GGA-PBEsol gives a substitutional Co impurity at the Ni site in orthorhombic Mn3Ni [Fmmm, No. 69] (substituted fraction x = 1/8) (remark: doubtful) a ΔE_sub of -0.01 eV.

HSE gives neutral interstitial Si in tetragonal Sr2Zn3Al4Si [P-4m2, No. 115] (30-atom supercell, referenced to the pure elements) (remark: doubtful: it includes the strain energy of another functional's geometry) a formation enthalpy of 2.96 eV.

optB88-vdW gives rhombohedral Cu3Al4(11-20) surface [R-3m, No. 166] (4.2 Å thick layer) (remark: doubtful: it includes the strain energy of another functional's geometry) a surface energy of 1.34 J/m^2.

r²SCAN gives orthorhombic LaPdAs [Cmcm, No. 63] a B0 of 99 GPa.

GGA-PBEsol predicts that cubic Sr2MgSn(110) surface [Fm-3m, No. 225] (11.3 Å thick layer) has a surface energy of 0.56 J/m^2.

HSE predicts that a neutral Al-on-Ga antisite (site 2 of 2) in Ga4Al3Sb7 [P1] (28-atom cell, from the pure elements) (remark: doubtful: it includes the strain energy of another functional's geometry) has a formation enthalpy of -0.06 eV.

r²SCAN gives a neutral Zn vacancy in Cu9ZnGa2 [P4/mmm] (48-atom cell) a DOS near EF (about ±0.4 eV) of 0.282 states/eV per atom.

HISS gives a neutral La vacancy (next to 2 P, 1 Rh and 3 S) in monoclinic La6RhP2S3 [C2/m, No. 12] (36-atom host supercell) a DOS near EF (about ±0.4 eV) of 0.354 states/eV per atom.

HISS gives tetragonal NbMoSn4 [I4/mcm, No. 140] a DOS near EF (about ±0.4 eV) of 0.422 states/eV per atom.

PET-OMat-S (machine-learned potential) predicts that a substitutional In impurity at the Na site (site 1 of 2) in MgZn2-type Na2Ba (substituted fraction x = 1/24) has a ΔE_sub of -0.57 eV.

GGA-PBEsol predicts that monoclinic TaMn2Fe2Cd [C2, No. 5] has a volume of 12.8 Å³ per atom.

r²SCAN+rVV10 gives a substitutional Be impurity at the Fe site (next to 4 Fe and 4 Ge) in cubic Fe3Ge [Fm-3m, No. 225] (substituted fraction x = 1/24) a DOS near EF (about ±0.4 eV) of 0.676 states/eV per atom, a degree of spin polarisation around EF of -44.67 %, a cell spin magnetic moment of 54.7 μ_B and a max. atomic spin moment ms of 2.724 μ_B.